Q: What does r2SCAN+rVV10 give for CBi2 (P-3)?
A: The D_calc is 8.74 g/cm3, the energy relative to the most stable decomposition products is 66 meV per atom, the cohesive energy is 4.20 eV/atom and the total DOS at the Fermi energy is 0.42 per eV per atom.

Task: estimate the r2SCAN+U result for KFe2Ge4O11(OH) (P-1).
Answer: D_calc 4.90 g/cm3

Task: estimate the r²SCAN result for BeIn2Si5S12 (P1).
Answer: D_calc 2.87 g/cm3, energy relative to the most stable decomposition products 46 meV per atom and cohesive energy 4.10 eV/atom

Q: What does r²SCAN give for SrVO3F (Pm)?
A: The D_calc is 3.78 g/cm3 and the cohesive energy is 5.77 eV/atom.

Q: What does r2SCAN+rVV10 give for alpha-Mg3Bi2?
A: The D_calc is 5.91 g/cm3 and the cohesive energy is 2.42 eV/atom.
Experiment gives Mg3Bi2 (P-3m1) a density of 5.945 g/cm³ (298 K).

Task: estimate the r²SCAN result for FrWCl7 (P212121).
Answer: D_calc 4.09 g/cm3 and energy relative to the most stable decomposition products 86 meV per atom

Task: estimate the r²SCAN result for Be2AlO2N (P63mc).
Answer: D_calc 3.02 g/cm3 and cohesive energy 5.97 eV/atom

Task: estimate the r2SCAN+rVV10 result for AgBiRuO4 (P1).
Answer: D_calc 8.70 g/cm3, energy relative to the most stable decomposition products 77 meV per atom, cohesive energy 4.41 eV/atom and total DOS at the Fermi energy 0.22 per eV per atom

Q: What does r2SCAN+rVV10 give for NiSi2Sb (P4/nmm)?
A: The D_calc is 5.95 g/cm3, the energy relative to the most stable decomposition products is 325 meV per atom, the cohesive energy is 4.28 eV/atom and the total DOS at the Fermi energy is 0.39 per eV per atom.

Q: What does r2SCAN+rVV10 give for AlTaWO7 (Pnna)?
A: The D_calc is 7.93 g/cm3, the energy relative to the most stable decomposition products is 62 meV per atom and the cohesive energy is 6.87 eV/atom.

Q: What does r²SCAN give for CoPd2H2 (R-3m)?
A: The D_calc is 9.87 g/cm3, the energy relative to the most stable decomposition products is 133 meV per atom, the cohesive energy is 3.47 eV/atom and the total DOS at the Fermi energy is 0.36 per eV per atom.

Task: estimate the r2SCAN+rVV10 result for LaSc2NbS6 (P-1).
Answer: D_calc 3.71 g/cm3, energy relative to the most stable decomposition products 152 meV per atom and cohesive energy 5.76 eV/atom

Q: What does r2SCAN+U give for Na2FeOsO6 (P21/c)?
A: The D_calc is 5.94 g/cm3, the energy relative to the most stable decomposition products is 7 meV per atom and the total DOS at the Fermi energy is 0.23 per eV per atom.

Q: What does r2SCAN+U+rVV10 give for FeReF7 (C2/m)?
A: The D_calc is 4.98 g/cm3 and the energy relative to the most stable decomposition products is 38 meV per atom.

Q: What does r²SCAN give for In3C2 (Pmma)?
A: The D_calc is 5.93 g/cm3, the cohesive energy is 4.44 eV/atom and the total DOS at the Fermi energy is 0.28 per eV per atom.

Task: estimate the r²SCAN result for CuZn3O3 (Cmc21).
Answer: D_calc 6.19 g/cm3, energy relative to the most stable decomposition products 54 meV per atom, cohesive energy 3.75 eV/atom and total DOS at the Fermi energy 0.05 per eV per atom

Task: estimate the r²SCAN result for La2PdIrO6 (Pbca).
Answer: D_calc 7.95 g/cm3, energy relative to the most stable decomposition products 93 meV per atom and cohesive energy 5.83 eV/atom

Q: What does r²SCAN give for V2FeIr (Fm-3m)?
A: The D_calc is 10.99 g/cm3, the energy relative to the most stable decomposition products is 174 meV per atom, the cohesive energy is 5.55 eV/atom and the total DOS at the Fermi energy is 0.95 per eV per atom.

Task: estimate the r²SCAN result for ZnSi2O5 (Cmme).
Answer: D_calc 2.85 g/cm3, energy relative to the most stable decomposition products 34 meV per atom and cohesive energy 5.78 eV/atom

Q: What does r2SCAN+U give for alpha-Mn2GeO4?
A: The D_calc is 4.78 g/cm3 and the energy relative to the most stable decomposition products is -23 meV per atom.
Measurements on it find a density of 4.79 g/cm³ (α, olivine type, X-ray density).

Task: estimate the r²SCAN result for Hf3Mn4Ni9 (P-3m1).
Answer: D_calc 10.25 g/cm3, energy relative to the most stable decomposition products 120 meV per atom, cohesive energy 4.89 eV/atom and total DOS at the Fermi energy 0.51 per eV per atom

Q: What does r²SCAN give for La6VN (P4/nmm)?
A: The D_calc is 5.98 g/cm3, the cohesive energy is 4.39 eV/atom and the total DOS at the Fermi energy is 0.88 per eV per atom.

Q: What does r²SCAN give for Ti2B2C (P63/mmc)?
A: The D_calc is 4.67 g/cm3, the energy relative to the most stable decomposition products is 16 meV per atom, the cohesive energy is 6.92 eV/atom and the total DOS at the Fermi energy is 0.11 per eV per atom.

Q: What does r2SCAN+rVV10 give for CuSn2Bi3 (P-3m1)?
A: The D_calc is 8.12 g/cm3, the energy relative to the most stable decomposition products is 178 meV per atom, the cohesive energy is 2.94 eV/atom and the total DOS at the Fermi energy is 0.26 per eV per atom.